Calculated properties

Li2AuIn (space group F-43m) | r2SCAN | CIE L*: 94 | CIELAB a*: -5 | CIELAB yellow-blue coordinate b*: 16 | metric chroma C*ab: 17
Ba₂PtAu₆Bi (space group C2/m) | r2SCAN | electron occupation of the 6s subshell per bismuth atom: 1.9 | occupied Bi 6s band center relative to the Fermi level: -11.06 eV | electron occupation of the 6p subshell per bismuth atom: 3.9 | occupied Bi 6p band center relative to the Fermi level: -2.90 eV
Si₆₄F (space group P4̄3m) | r2SCAN | shortest Si–F distance: 2.34 angstrom | Si–Si nearest-neighbor distance: 2.35 angstrom
SrPuO4 (space group C2/m) | HSE06 | theoretical bandgap energy: 1.4 eV
Ba3Ca3Cr2N8 (space group P212121) | r2SCAN | VB1–VB2 splitting: 0.00 eV
LaCoN (space group P4₂/mmc) | r2SCAN | CIE L*: 70 | CIELAB a*: 3 | CIELAB yellow-blue coordinate b*: 1 | metric chroma C*ab: 3
Rh₂AuAl (space group P4/mmm) | r2SCAN | shortest Rh–Al distance: 2.53 angstrom | shortest Rh–Au distance: 2.84 angstrom
Ca₂AgAu₂ (space group Immm) | r2SCAN | ⟨q_Bader⟩(Ca): 1.41 e | ⟨q_Bader⟩(Ag): -0.44 e | ⟨q_Bader⟩(Au): -1.19 e
Cs3Na2CuF9 (space group P-3m1) | r2SCAN | Na-site Vzz: -0.35 ×10²¹ V/m² | Na quadrupolar asymmetry parameter ηQ: 0.32 | magnitude of the Na quadrupole coupling constant: 0.881 MHz | position of the highest-frequency peak in the sodium NQR spectrum: 0.448 MHz | Cu-site Vzz: -0.64 ×10²¹ V/m² | Cu quadrupolar asymmetry parameter ηQ: 0.12
Ca₂YbAsCl₃ (space group P4/mmm) | r2SCAN+rVV10 | electron band mass: 0.38 m0
Li₄SrBr₆ (space group Cmcm) | r2SCAN | VB1–VB2 splitting: 0.00 eV
RbTl₂GaF₆ (space group P2₁/c) | r2SCAN | Rb-site Vzz: -5.54 ×10²¹ V/m² | Rb quadrupolar asymmetry parameter ηQ: 0.32 | magnitude of the Rb quadrupole coupling constant: 17.9 MHz | position of the highest-frequency peak in the rubidium NQR spectrum: 9.09 MHz | Tl-site Vzz: -4.61 ×10²¹ V/m² | Tl quadrupolar asymmetry parameter ηQ: 0.75
KAg₃O₂ (space group Ibam) | r2SCAN | electron occupation of the 3p subshell per potassium atom: 5.9 | normalized first moment of the occupied K 3p projected density of states about the VBM: -13.40 eV | electron occupation of the 4d subshell per silver atom: 9.7 | normalized first moment of the occupied Ag 4d projected density of states about the VBM: -3.54 eV | electron occupation of the 2p subshell per oxygen atom: 5.1 | normalized first moment of the occupied O 2p projected density of states about the VBM: -3.30 eV
Tm2Te3 (space group Fddd) | r2SCAN+rVV10 shifted to the HSE06 gap (remark: 4f levels left out) | theoretical absorption onset energy minus bandgap: 0.99 eV | lowest photon energy with direct absorption coefficient α_dir ≥ 10 μm⁻¹: 2.38 eV | α_direct at λ = 589 nm: 1.1 per μm | theoretical maximum power conversion efficiency of a 0.5 μm thick solar cell from direct absorption: 10.6 %
MnAu₆Ga (space group C2/m) | r2SCAN | shortest Au–Ga distance: 2.60 angstrom | shortest Mn–Au distance: 2.78 angstrom | Au–Au nearest-neighbor distance: 2.84 angstrom
Ba₂TiS₄ (space group P2₁/c) | r2SCAN+rVV10 | enthalpy of formation: -2.1 eV per atom
Y₂Ir₃Ge₅ (space group Cmc2₁) | r2SCAN | ⟨q_Bader⟩(Y): 1.72 e | ⟨q_Bader⟩(Ir): -1.30 e | ⟨q_Bader⟩(Ge): 0.09 e
SrTi₂O₅ (space group C2) | r2SCAN shifted to the HSE06 gap | static index of refraction (electronic only): 2.13 | high-frequency dielectric constant: 4.52 | refractive index at 589 nm: 2.19 | birefringence in the long-wavelength limit: 0.025 | optical birefringence at 589 nm: 0.035 | Abbe coefficient: 25
Ca₂ScPd₉ (space group P4/mmm) | r2SCAN | intensity reflection coefficient at 450 nm: 55 % | intensity reflection coefficient at 550 nm: 50 % | intensity reflection coefficient at 633 nm: 52 % | intensity reflection coefficient at 650 nm: 51 %
Rb₄CdF₆ (space group R3̄c) | r2SCAN | atomic volume: 20 Å3/atom
CuMg₁₄ZnO₁₆ (space group Pmmm) | r2SCAN+U | magnitude of the Zn quadrupole coupling constant: 8.00 MHz | position of the highest-frequency peak in the zinc NQR spectrum: 2.24 MHz
Zr₂WZn (space group P4/mmm) | r2SCAN | average QTAIM atomic volume of Zr: 15.3 Å³ | average QTAIM atomic volume of W: 24.2 Å³ | average QTAIM atomic volume of Zn: 20.1 Å³
Sr6Fe(CN2)2N3 (space group P21212) | r2SCAN | shear modulus μ: 29.0 GPa | Young's modulus of elasticity: 75.3 GPa | Poisson's coefficient ν: 0.30 | theoretical density: 4.16 g/cm^3 | bulk modulus: 61.0 GPa | universal anisotropy index A^U: 0.18
C₁₈H₁₆CoN₁₄O₂ (space group P1̄) | HSE06 | theoretical bandgap energy: 3.9 eV